First-principles data

With DD-RSH-CAM, we obtain for the point defect P_Se in ordered ZnSe0.25S0.75 (P-43m) (ordered alloy) (remark: this method missed its lab check on levels) a 300 K emission peak width (FWHM) for capture of a CBM electron by the 0 charge state of 0.41 eV. Calculations on a carbon adatom on gold (111) with r²SCAN+rVV10 (remark: this method missed its lab check on barriers) yield a minimum activation energy for surface diffusion by hopping of 0.544 eV. Calculations on the gas-phase protolysis W(CH3)4(NH2)2 + NH3 → W(CH3)3(NH2)3 + CH4 with ωB97X-D3(BJ) yield an entropy of the singlet transition state relative to the separated reactants at 298 K and 1 bar of -170.5 J/(mol K) and a ΔZPVE from the separated reactants to the singlet TS of 3.1 kJ/mol. Calculations on the transition state of the gas-phase protolysis RhH(PF3)4 + HCl → RhCl(PF3)4 + H2 (singlet path) with ωB97X-D3(BJ) yield a distance between the Rh and H atoms of the bond being broken of 1.77 Å, a Mayer bond order for the Rh-H bond being cleaved of 0.46, a distance between the H and Cl atoms of the bond being broken of 1.79 Å, a Mayer bond order for the H-Cl bond being cleaved of 0.27, a forming Rh–Cl bond length of 3.28 Å and a BO_Mayer(Rh–Cl) of the forming bond of 0.14. Calculations on a Ga atom (bonded to 5 O at 1.83 to 2.04 Å) in amorphous indium gallium zinc oxide with an atomic ratio of In:Ga:Zn = 2:3:1 (quenched sample no. 5, free of defects) with r2SCAN (remark: such values missed their lab check; a learned potential made the glass) yield a ⁷¹Ga quadrupolar coupling constant C_Q of -13.2 MHz and an asymmetry parameter of the nuclear quadrupole interaction of 0.49. With r²SCAN molecular dynamics, we obtain for a primary knock-on oxygen atom in indium gallium zinc oxide InGaZnO4 (layered Ga/Zn-ordered phase, axes b < a < c, first shell 1 Ga and 3 In, N = 182, 0 K, initial velocity along [-0.05 1 0.05], 39° from the nearest neighbour bond, O atom 3.3 Å along the track at 0.5 Å impact parameter, one trajectory, recoil energy 15.7 eV) a number of Ga lattice sites left unoccupied of 0.00, a number of In lattice sites left unoccupied of 0.00, a number of O lattice sites left unoccupied of 1, a number of Zn lattice sites left unoccupied of 0.00, a total number of atoms left in interstitial, off-lattice or antisite positions of 2 and a number of same-species replacements of 0.00. With transition-state theory with Eckart tunneling on PBE0-D3(BJ)//ωB97X-D3(BJ), we obtain for the insertion reaction GeCl4 + SiHCl → GeCl3SiHCl2 in the gas phase (remark: the same calculation in ωB97M-V missed its lab check on rates; may be far slower at low pressure) a decadic logarithm of the reaction rate constant in cm³ per molecule per second at 100 °C in the high-pressure limit of -12.5, a decadic logarithm of the reaction rate constant in cm³ per molecule per second at 200 °C in the high-pressure limit of -12.8, a decadic logarithm of the reaction rate constant in cm³ per molecule per second at 300 °C in the high-pressure limit of -13.0 and a decadic logarithm of the reaction rate constant in cm³ per molecule per second at 400 °C in the high-pressure limit of -13.1. With r²SCAN molecular dynamics, we obtain for the recoil ejection of Mo from the surface of initially bare Mo(110), then modified (added H: 21.5 per nm²) (kick along the outward normal to the Mo atom, which has 10 Mo-Mo and 4 Mo-H bonds to the surface and lies 1.17 Å below the highest atom, 0.84 nm² cell at 0 K, one trajectory after a recoil of 10.13 eV) a m(Mo) within the atomic spheres at t = 13.22 fs of 0.00 μ_B, a m(Mo) within the atomic spheres at t = 23.97 fs of 2.11 μ_B, a m(Mo) within the atomic spheres at t = 37.17 fs of 2.97 μ_B, a m(Mo) within the atomic spheres at t = 52.57 fs of 3.34 μ_B, a m(Mo) within the atomic spheres at t = 67.97 fs of 3.28 μ_B and a m(Mo) within the atomic spheres at t = 85.57 fs of 3.67 μ_B.